Within PBE+D3(BJ), hexagonal close-packed Sn is found to have a DOS at the Fermi level of 0.509 states/eV per atom, a mean Fermi velocity ⟨vF⟩ of 12.62 10⁵ m/s and an energy relative to the diamond cubic phase of -34.75 meV atom⁻¹.

Within DFT (PBEsol), Bi2O5 [Cmmm, orthorhombic] is found to have a DOS at the Fermi level of 0.395 states/eV per atom.

Within DFT (PBEsol), γ-TiCu [P4/nmm] (+0.5% biaxial strain in the (100) plane) is found to have a DOS at the Fermi level of 0.620 states/eV per atom, a mean Fermi velocity ⟨vF⟩ of 3.916 10⁵ m/s, a strain energy per atom of 0.201 meV atom⁻¹ and an average in-plane stress (tensile positive) of 0.837 GPa.

CZr [P6_3/mmc, hexagonal] (P = 10 GPa) was studied in r2SCAN+rVV10, where its DOS at the Fermi level equals 0.142 states/eV per atom.

Ta2MoHg [Fm-3m] was studied in DFT (PBEsol), where its DOS at the Fermi level equals 0.323 states/eV per atom and its mean Fermi velocity ⟨vF⟩ equals 2.813 10⁵ m/s.

Within DFT (PBEsol), ordered Sn0.5Ge0.5 [P6_3mc, hexagonal] (P = 1 GPa) is found to have a DOS at the Fermi level of 0.024 states/eV per atom.

Within r2SCAN meta-GGA, BN2Ru [P-6m2, hexagonal] is found to have a DOS at the Fermi level of 0.243 states/eV per atom and a mean Fermi velocity ⟨vF⟩ of 6.258 10⁵ m/s.

Within DFT (PBEsol), 4H-Cu [P6_3/mmc, hexagonal] (+1% axial strain in the [11-20] direction) is found to have a DOS at the Fermi level of 0.298 states/eV per atom, a mean Fermi velocity ⟨vF⟩ of 10.02 10⁵ m/s, a strain energy per atom of 0.394 meV atom⁻¹ and a uniaxial stress σ (positive in tension) of 1.418 GPa.

Within DFT (PBEsol), WMn [Cmmm] is found to have a DOS at the Fermi level of 0.838 states/eV per atom, a mean Fermi velocity ⟨vF⟩ of 4.484 10⁵ m/s, a near-EF spin polarization of 38.82 % and a highest spin magnetic moment among all atomic sites of 1.566 Bohr magnetons.

MgCoO2 [R-3m] (at 8 GPa) was studied in vdW-DF2, where its DOS at the Fermi level equals 0.673 states/eV per atom, its mean Fermi velocity ⟨vF⟩ equals 1.297 10⁵ m/s, its near-EF spin polarization equals -100 % and its highest spin magnetic moment among all atomic sites equals 2.561 Bohr magnetons.

AuAgZn2 [P4/mmm] was studied in DFT (PBEsol), where its DOS at the Fermi level equals 0.232 states/eV per atom and its mean Fermi velocity ⟨vF⟩ equals 14.11 10⁵ m/s.

Ba2NbO6Zr [P4/mmm, tetragonal] (ε_biax = -4.5% in the (100) plane) was studied in DFT (PBE), where its DOS at the Fermi level equals 0.183 states/eV per atom.

Within WC, AlRe3 [Fm-3m, cubic] (remark: doubtful) is found to have a DOS at the Fermi level of 0.952 states/eV per atom and a mean Fermi velocity ⟨vF⟩ of 3.315 10⁵ m/s.

NiPtSi2 [Pmc2_1, orthorhombic] ((001) in-plane biaxial strain of -2.25%, no out-of-plane cell relaxation) was studied in RPBE, where its DOS at the Fermi level equals 0.224 states/eV per atom.

AlB2 [P6/mmm] was studied in DFT (PBE), where its DOS at the Fermi level equals 0.125 states/eV per atom.

Within DFT (PBEsol), A15 Mo3Si [Pm-3n, cubic] (remark: doubtful) is found to have a DOS at the Fermi level of 0.513 states/eV per atom.

Within DFT (PBEsol), OS3Ti2 [Amm2, orthorhombic] (-1.6% axial strain in the [010] direction) is found to have a DOS at the Fermi level of 0.071 states/eV per atom, a strain energy per atom of 2.768 meV atom⁻¹ and a uniaxial stress σ (positive in tension) of -3.344 GPa.

Within DFT (PBE), NiPd [R-3m, rhombohedral] (ε_biax = +0.75% in the (0001) plane) is found to have a DOS at the Fermi level of 1.631 states/eV per atom, a mean Fermi velocity ⟨vF⟩ of 2.843 10⁵ m/s, a near-EF spin polarization of -82.56 %, a highest spin magnetic moment among all atomic sites of 0.862 Bohr magnetons, a strain energy per atom of 1.418 meV atom⁻¹ and an average in-plane stress (tensile positive) of 2.332 GPa.

Within DFT (PBE), Au3Pd3Sn2 [Pm, monoclinic] is found to have a DOS at the Fermi level of 0.415 states/eV per atom.

Within r2SCAN meta-GGA, Mo2NbNi [Fm-3m, cubic] is found to have a DOS at the Fermi level of 1.594 states/eV per atom, a GH of 46.14 GPa, a Young's modulus E in the Hill approximation of 129.4 GPa, an elastic tensor component C11 of 246.0 GPa, an elastic tensor component C12 of 208.2 GPa and an elastic tensor component C44 of 82.55 GPa.

Within DFT (PBE), Cr2Fe2Ni [Fmm2] is found to have a DOS at the Fermi level of 0.906 states/eV per atom, a near-EF spin polarization of -3.60 % and a highest spin magnetic moment among all atomic sites of 2.447 Bohr magnetons.

Within WC, AlW3 [Fm-3m] is found to have a DOS at the Fermi level of 0.846 states/eV per atom and a mean Fermi velocity ⟨vF⟩ of 4.673 10⁵ m/s.

Ni [Fm-3m] was studied in DFT (PBE), where its DOS at the Fermi level equals 1.736 states/eV per atom, its mean Fermi velocity ⟨vF⟩ equals 2.783 10⁵ m/s, its near-EF spin polarization equals -80.55 %, its GH equals 93.59 GPa, its Young's modulus E in the Hill approximation equals 242.3 GPa and its elastic tensor component C11 equals 273.5 GPa. Experiment gives it a shear modulus of 76 GPa (electroformed), a Young's modulus of 214 GPa (cold drawn) and a C11 of 246.5 GPa (fcc).

Ti [Fm-3m] was studied in DFT (PBEsol), where its DOS at the Fermi level equals 1.653 states/eV per atom, its mean Fermi velocity ⟨vF⟩ equals 3.617 10⁵ m/s, its GH equals 36.63 GPa, its Young's modulus E in the Hill approximation equals 99.27 GPa, its elastic tensor component C11 equals 139.3 GPa and its elastic tensor component C12 equals 101.7 GPa. Experimentally, Ti (P63/mmc) has a shear modulus of 43.8 GPa (293 K, isotropic aggregate) and a Young's modulus of 110 GPa (approximate).